| crystal | space group | method | result |
|---|---|---|---|
| CrH2Br6 | C2/c | r2SCAN+U+rVV10 shifted to the HSE06 gap | calculated E_onset − Eg 0.07 eV; direct absorption onset at α = 10 μm⁻¹ 2.54 eV; absorption coefficient at 589 nm from direct transitions 6.0 per μm; ideal solar cell efficiency η (thickness L = 0.5 μm, direct absorption) 26.5 % |
| CsPoF6 | R-3m | r2SCAN shifted to the HSE06 gap | calculated E_onset − Eg 0.06 eV; direct absorption onset at α = 10 μm⁻¹ 1.73 eV; ideal solar cell efficiency η (thickness L = 0.5 μm, direct absorption) 6.6 % |
| HfTeS4 | C2/m | r2SCAN+rVV10 shifted to the HSE06 gap | calculated E_onset − Eg 0.26 eV; absorption coefficient at 589 nm from direct transitions 14 per μm |
| TlPdTc2O8 | P-1 | r2SCAN shifted to the HSE06 gap | calculated E_onset − Eg 0.01 eV; direct absorption onset at α = 10 μm⁻¹ 1.40 eV; absorption coefficient at 589 nm from direct transitions 22 per μm; ideal solar cell efficiency η (thickness L = 0.5 μm, direct absorption) 32.9 % |
| Ba5NbN4F2 | Amm2 | r2SCAN shifted to the HSE06 gap | calculated E_onset − Eg 0.37 eV; direct absorption onset at α = 10 μm⁻¹ 1.25 eV; absorption coefficient at 589 nm from direct transitions 5.5 per μm; ideal solar cell efficiency η (thickness L = 0.5 μm, direct absorption) 19.0 % |
| MgCoMn3O8 | Cm | r2SCAN+U shifted to the HSE06 gap | calculated E_onset − Eg 0.13 eV; direct absorption onset at α = 10 μm⁻¹ 3.24 eV; absorption coefficient at 589 nm from direct transitions 2.7 per μm; ideal solar cell efficiency η (thickness L = 0.5 μm, direct absorption) 21.7 % |
| Rb3Ce3HfS8 | R-3m | r2SCAN+rVV10 shifted to the HSE06 gap | calculated E_onset − Eg 0.16 eV; ideal solar cell efficiency η (thickness L = 0.5 μm, direct absorption) 5.9 % |
| TlLaSnBr6 | P-31c | r2SCAN shifted to the HSE06 gap + SOC | calculated E_onset − Eg 0.19 eV; ideal solar cell efficiency η (thickness L = 0.5 μm, direct absorption) 0.2 % |